formula  case  theory  result
INT2 for Si–Ge bond cleavage in Si(GeH3)(OH)F-GeH3 (SiGe cluster model) by aqueous OH⁻  3 further explicit waters, etchant at 1 mol/L, associative path; at this point: with the bond broken and a new group on the center  B3LYP-D4/C-PCM  Si–Ge distance to the leaving group 4.278 Å
2nd TS of Si-Ge scission in SiGe wet etching (etchant HF, water solvent, cluster model Si(GeH3)(OH)2-GeH3)  4 further explicit waters, etchant at 1 mol/L, associative path; at this point: Si-Ge breaks  B3LYP-D4/C-PCM  Si–Ge distance to the leaving group 3.089 Å; modulus of the imaginary frequency ω_i 81 cm⁻¹